DFT results

Q: What does r2SCAN give for Na diffusing by the vacancy mechanism in TaC [Fm-3m] (substitutional on the Ta site, paired with V_Ta) (remark: not checked against measurements; activation energies built on it missed their lab check)?
A: The activation energy for migration in three dimensions is 5.26 eV and the maximum saddle-point energy of the dopant-moving jumps, with the lowest dopant–vacancy pair as zero is 3.21 eV.

Task: estimate the r2SCAN on HSE06 geometries result for the Si_{Ga}–V_{Ga} complex in zincblende GaP (charge 0, spin 1, about Cs symmetry, nucleus: P with 3 Ga at 2.33 to 2.35 Å, 3.59 Å from the atom with the most spin).
Answer: atomic spin population (Voronoi partitioning) 0.161 electrons

Task: estimate the LDA result for anatase TiO2:Pb,F (1 Pb replacing Ti, 2 F replacing O, 16-formula-unit cell) (most stable of the configurations tested, unstressed P-4m2 structure, axes as in ideal anatase with a ≤ b, single-domain constant-strain values at 0 K) (remark: the same calculation in r2SCAN+rVV10 missed its lab check).
Answer: relative permittivity εr in the b direction from the D–E chord between ±1 MV/cm 44.5, induced polarization ΔP along b at E = 1 MV/cm 3.85 μC/cm² and dielectric energy density at an applied field of 1 MV/cm in the b direction 1.92 J/cm³

Task: estimate the r2SCAN ΔSCF result for a Zn atom (neighbours O at 1.96, 1.97, 2.00 and 2.04 Å; nearest metal Zn at 2.68 Å) in amorphous In-Ga-Zn-O (In:Ga:Zn = 1:3:6) (non-defective cell, melt-quench realization 6) (remark: not checked against measurements; a learned potential made the glass).
Answer: Zn 2p BE shift vs. mean Zn BE of the defect-free film 0.00 eV